First-principles data

Within PBEsol, CdZnGeO4 (space group Pmc21, no. 26) is found to have a calculated bandgap of 0.00 eV.